First-principles data

[PBEsol] diffusion of C along the fcc Ir Σ5 (210)[001] symmetric tilt GB (remark: the same calculation in r2SCAN missed its lab check): solute segregation energy from the preferred site in bulk iridium (negative for binding) = -1.72 eV
[r2SCAN+rVV10] pristine AlN(11-20), reaction AlCl3(g) → AlCl2* + Cl* (dissociative adsorption; AlCl2 goes to the N atom and Cl to the Al atom) at two bonded surface atoms (bare Al and bare N), lateral cell size 1.07 nm² (remark: not checked against measurements): adsorption energy E_ads of the reactant (negative = exothermic) = -3.87 eV, relative energy of the product (non-interacting reactants taken as zero) = -2.57 eV
[HSE06] ordered Hf₀.₅Zr₀.₅O₂ (space group Pc, No. 7), Y substitutional on Hf complexed with a Sr substitutional on Hf (Y_Hf–Sr_Hf), polar orthorhombic phase, Hf and Zr in alternate (001) planes, charge 0, spin 1/2, about C1 symmetry, nucleus: Zr with 7 O at 2.06 to 2.23 Å, 2.13 Å from the atom with the most spin (remark: a lower, rearranged state exists; the isotropic part is numerically unsure by about 3 MHz; the isotropic part lacks core polarization): smallest-magnitude principal value of the ⁹¹Zr hyperfine tensor = 12.5 MHz, ⁹¹Zr principal hyperfine coupling constant of intermediate magnitude = 13.7 MHz, zirconium-91 principal hyperfine coupling (largest in magnitude) = 14.2 MHz
[r2SCAN on HSE06 geometries] m-hafnia, Lu substitutional on Hf complexed with a Lu substitutional on Hf (Lu_Hf–Lu_Hf), charge -1, spin 1/2, about C1 symmetry, nucleus: Lu with 7 O at 2.16 to 2.29 Å, part of the defect, 2.23 Å from the atom with the most spin (remark: this charge is never the stable one; the isotropic part lacks core polarization): ¹⁷⁵Lu isotropic hyperfine parameter a = -24.8 MHz, anisotropic ¹⁷⁵Lu hyperfine constant b (A∥ = a + 2b) = 1.87 MHz
[HSE06] Ge (germanium), O interstitial defect complexed with substitutional S (Oᵢ–S_Ge), q = +1, S = 1/2, approximately C1 symmetry, experimental lattice: total spin population on the Ge atoms = 0.91 electrons, total spin population on the O atoms = 0.01 electrons, total spin population on the S atoms = 0.08 electrons
[HSE06] c-indium(III) oxide, Co substitutional on In (Co_In), In site type: 6 × O at mean 2.18 Å, spin polarization 3 μB at q = +1 and 4 μB at q = 0, metastable minimum used for q = +1 (remark: the host also self-traps holes; such barriers missed their lab check, and real ones can be far lower): classical hole trapping barrier from configuration-coordinate potential energy curves, defect charge 0 before capture = 0.01 eV, Marcus activation energy for hole capture by the defect in charge state 0 = 0.03 eV
[HSE06 on r2SCAN geometries] amorphous In-Zn oxide (In:Zn = 2:1), O atom (bonded to 2 In and 2 Zn at 1.95 to 2.44 Å), defect-free, quenched sample 8 (remark: such values missed their lab check; a learned potential made the glass): ¹⁷O QCC (C_Q) = 2.08 MHz
[LAK on r2SCAN geometries] amorphous InZnO_x (In/Zn = 1/1), Zn atom (bonded to 5 O; 3.72 Å from the defect) at an O vacancy (charge +2; the missing O was bonded to 3 In and 1 Zn; nearest metals In at 2.0 Å, Zn at 2.2 Å, In at 2.4 Å, In at 2.5 Å and In at 3.5 Å) (remark: such values missed their lab check; a learned potential made the glass): ⁶⁷Zn quadrupole coupling C_Q (eQV_zz/h) = -28.8 MHz
[PBEsol + harmonic transition-state theory on rescaled r2SCAN geometries and vibrations] WSi₂ (tungsten disilicide) (space group I4/mmm, No. 139), interstitial Cl diffusion, along the fastest diffusion direction, in the (001) plane (remark: not checked against measurements; most of the impurity would be trapped at vacancies, so a measured diffusivity would be lower): base-10 logarithm of the diffusivity D (m²/s) at 100 °C = -29.9, base-10 logarithm of the diffusivity D (m²/s) at 400 °C = -19.4, base-10 logarithm of the diffusivity D (m²/s) at 800 °C = -14.5, effective activation energy of diffusivity, −k_B d(ln D)/d(1/T), at 400 °C = 1.74 eV, log₁₀[D₀/(m² s⁻¹)] at 400 °C = -6.4
[LAK on r2SCAN geometries] amorphous InZnO_x (In/Zn = 1/3), O atom (bonded to 3 Zn; 2.91 Å from the defect) at an O vacancy with one H 3.7 Å away (charge -1; as H on metal; the missing O was bonded to 4 Zn; the metals nearest to the vacant site are Zn at 1.3 Å, Zn at 1.7 Å, Zn at 1.7 Å, Zn at 2.8 Å and In at 3.3 Å) (remark: such values missed their lab check; a learned potential made the glass; it may ionize in a larger cell; metals trap two of the electrons, and in HSE06 such forms are almost never as stable as charge +1; includes a lasting rearrangement of the glass): ¹⁷O QCC (C_Q) = -2.59 MHz
[harmonic transition-state theory on RPBE//rev-vdW-DF2] *MoO₂F₂ → *MoOF₂ + *O on Mo(110) predosed with fluorine to 10.7 atoms nm⁻², lateral cell area: 1.12 nm² (remark: the layer has a lower arrangement that the search missed; the layer rearranges into a higher form than its reference, and a lower one may exist; only an estimate, as no saddle converged; may be too fast, as any rise to the separated fragments isn't counted): decadic logarithm of the reactive sticking coefficient at 300 °C in the absence of blocking by the layer = 0.0
[HSE06] rutile titania (space group P4₂/mnm, No. 136), Mo substitutional on Ti (Mo_Ti), charge 0, spin 1, about C2h symmetry, nucleus: O with 2 Ti at 1.96 to 2.00 Å and 1 Mo at 1.97 Å, 1.97 Å from the atom with the most spin, mean of 2 alike: ¹⁷O A-tensor eigenvalue of smallest magnitude = 4.38 MHz, ¹⁷O HFC principal value A_ii (second largest in magnitude) = -4.50 MHz, oxygen-17 hyperfine interaction tensor eigenvalue farthest from zero = 7.37 MHz, A_iso^core(¹⁷O) = 0.19 MHz
[r2SCAN] amorphous InZnO_x (In/Zn = 5/1), O atom (bonded to 3 In; 3.27 Å from the defect) at an O vacancy holding two H (charge +2; as one H on metal and a hydroxyl; the missing O was bonded to 3 In; nearest metals In at 1.9 Å, In at 2.2 Å, In at 2.7 Å, In at 3.1 Å and In at 3.3 Å) (remark: such values missed their lab check; a learned potential made the glass): ¹⁷O QCC (C_Q) = 5.68 MHz, EFG asymmetry parameter η = 0.10
[r2SCAN on HSE06 geometries] GaN (gallium(III) nitride), Co substitutional on Ga (Co_Ga), charge +1, spin 5/2, about C3v symmetry, nucleus: Ga with 4 N at 1.94 to 1.95 Å, 4.51 Å from the atom with the most spin, mean of 3 alike: ⁶⁹Ga nuclear quadrupole coupling eQV_zz/h = -2.19 MHz, Voronoi atomic spin population ρ = 0.000 electrons
[DD-RSH-CAM] ordered Mg₀.₁₂₅Zn₀.₈₇₅Se (space group F-43m, No. 216), Sb substitutional on Zn (Sb_Zn), ordered-alloy cell, site 4b, Se coordination number 4, mean interatomic distance to these Se atoms 2.47 Å: highest thermodynamically stable charge state = 3 e, q_min (lowest stable charge state) = -1 e
[DD-r2SCAN] Si (silicon), Fe interstitial defect complexed with substitutional Al (Feᵢ–Al_Si), total magnetic moment 4 μB for q = +1 and 3 μB for q = 0: E(+/0) - E_VBM = 0.14 eV, E_CBM - E(+/0) = 1.01 eV
[PBEsol] Rh (rhodium metal) (space group Fm-3m, No. 225), (650) facet, off-cut from (110), not reconstructed (remark: not checked against measurements): electron work function = 4.7 eV [experimental value: Rh (Fm-3m): work function = 4.98 eV (thermionic emission)]
[r2SCAN] 4H-silicon carbide, Si vacancy complexed with a N substitutional on C (V_Si–N_C), on a hexagonal C lattice site and a quasi-cubic Si lattice site, total spin moment 2 μB in the -1 charge state and 1 μB in the -2 charge state (remark: from an extrapolated curve; such barriers missed their lab check, and real ones can be far lower): classical barrier for electron capture at charge state -1 (configuration-coordinate diagram) = 0.17 eV
[ωB97M-V/SMD//B3LYP-D4] first TS for hydrolysing the In-As bond of the InCl₂(H₂O)-AsH₂ cluster, a model of InAs, in acid with H₃O⁺ in water, 3 further explicit waters, etchant at 1 mol/L, hydrolysis; at this point: 2 H transfers: Wiberg bond index of the In–As bond to the leaving group = 0.79, intrinsic atomic orbital partial charge on the central indium atom = 1.13 e, intrinsic atomic orbital (IAO) charge of the departing arsenic = 0.12 e
[r2SCAN on HSE06 geometries] HfSiO₄ (hafnium orthosilicate) (space group I4₁/amd, No. 141), H interstitial defect complexed with a La substitutional on Hf (Hᵢ–La_Hf), charge -1, spin 1/2, about C1 symmetry, nucleus: O with 1 Si at 1.64 Å and 2 Hf at 2.12 to 2.27 Å, 2.09 Å from the atom with the most spin (remark: this charge is never the stable one): nuclear quadrupole coupling constant of ¹⁷O = -2.60 MHz, Voronoi atomic spin population ρ = 0.059 electrons
[r2SCAN+rVV10] H₂O/β-Si₃N₄(0001) (clean surface), coverage 0.67 per nm², reacted: split into OH (on Si) and H (on N), 1 O-H bond opened (remark: the surface is metastable, as it has a lower form): net Bader charge on the adsorbate's original atoms = -0.44 e, vacuum level shift upon adsorption = -0.01 eV
[PBEsol ΔSCF on r2SCAN geometries] monoclinic HfO2(010) between Mo(110) electrodes, Hf atom (bonded to 6 O at 1.99 to 2.63 Å; bonded to the added O; 2.5 Å into the monoclinic HfO2(010) from the electrode's outer plane) at interstitial O (1.5 Å outside the electrode's outer plane) in a stack (remark: atoms' shifts narrowly missed their lab check; one small model of the interface; a final state screened by an electron from the metal, up to 1 eV under the poorly screened one; the oxide's binding energies are probably too high): Fermi-referenced Hf 4f binding energy of the solid minus the vacuum-referenced value for HfF₄ gas = -8.68 eV
[HSE06] alpha-Al2O3 (space group R-3c), Hf on Al's site next to a vacancy of Al, charge +1, spin 3/2, about C1 symmetry, nucleus: O with 3 Al at 1.84 to 2.00 Å, 3.06 Å from the atom with the most spin (remark: the ground state is unsure): site-projected net spin of p character (PAW sphere) = 0.608 electrons
[optB88-vdW//rev-vdW-DF2] CHOH adsorbed on Ru(10-15) precovered with 2,3-dimethylbutadiene at 1.2 molecules per nm², 1.69 nm² cell, dmbd: 2,3-dimethylbutadiene (remark: the same calculation in rev-vdW-DF2 missed its lab check on clean surfaces): formation energy relative to CH₄(g), H₂O(g) and H₂(g) = 0.73 eV